Simulation summary

When the reaction O-WF5* + AlEt3 → O-WEtF4* + AlEt2F (ligand swap with a co-reactant; following O-H* + WF6 → O-WF5* + HF; the grafted W is bonded to one O of the surface) on α-cristobalite SiO2(101) with 4.9 single silanols per nm² (1.63 nm² cell) is calculated with r2SCAN+rVV10 (remark: the saddle covers only part of the step), the R(W-C) in the transition-state geometry, new bond is 2.65 Å, the R(Al-F) in the transition-state geometry, new bond is 3.47 Å, the TS bond length of the C–Al bond that is cleaved is 2.14 Å, the TS bond length of the W–F bond that is cleaved is 1.93 Å and the lower bound on the imaginary mode frequency at the first-order saddle point is 188 cm^-1.